- trigonal TaReSi (space group No. 157): r²SCAN density of states within about 0.4 eV of the Fermi level 0.527 states/eV per atom
- orthorhombic HfZr5GaBi2 (space group No. 38): HSE12s density of states within about 0.4 eV of the Fermi level 0.332 states/eV per atom, energy of mixing from Hf6GaBi2 and Zr6GaBi2 in the P-62m structure -14.66 meV/atom
- CV2 (space group P-3m1), S substituting for C, 1 in 9: MS0 density of states within about 0.4 eV of the Fermi level 0.532 states/eV per atom
- orthorhombic Cr3C2 (space group No. 63), substitutional copper impurity at the chromium site (Cu(Cr)) (site 1 of 2), 1 out of 18: BEEF-vdW density of states within about 0.4 eV of the Fermi level 0.770 states/eV per atom
- rock-salt InP, substitutional tellurium impurity at the phosphorus site (Te(P)), 1 out of 27: GGA-PBEsol (remark: doubtful) density of states within about 0.4 eV of the Fermi level 0.401 states/eV per atom
- triclinic Pt3Ag2 (space group No. 1): GGA-PBEsol density of states within about 0.4 eV of the Fermi level 0.863 states/eV per atom
- Cu2SiTe4 (space group P-42m): GGA-PBEsol density of states within about 0.4 eV of the Fermi level 0.627 states/eV per atom
- Ti2AlC MAX phase, substitutional ruthenium impurity at the aluminum site (Ru(Al)), 1 out of 8: GGA-PBEsol density of states within about 0.4 eV of the Fermi level 0.556 states/eV per atom